With Boltzmann equation in r2SCAN+U, we obtain for the magnesium vanadium oxide MgVO3 [No. 2] (temperature: 600) a mean width of the phonons, as a share of their frequency, at 600 K by the Boltzmann equation in r2SCAN+U of 3.96 % and a share of the lattice thermal conductivity that is tunnelling between modes at 600 K by the Boltzmann equation in r2SCAN+U of 14.75 %.
Calculations on the magnesium chromium vanadium oxide Mg2Cr3VO8 [No. 166] (temperature: 600) with Boltzmann equation in r2SCAN+U yield a mean width of the phonons, as a share of their frequency, at 600 K by the Boltzmann equation in r2SCAN+U of 1.40 % and a share of the lattice thermal conductivity that is tunnelling between modes at 600 K by the Boltzmann equation in r2SCAN+U of 3.79 %.
With Boltzmann equation in r2SCAN+U, we obtain for the radium uranium oxide Ra2U2O7 [No. 74] (temperature: 600) a mean width of the phonons, as a share of their frequency, at 600 K by the Boltzmann equation in r2SCAN+U of 7.60 % and a share of the lattice thermal conductivity that is tunnelling between modes at 600 K by the Boltzmann equation in r2SCAN+U of 46.00 %.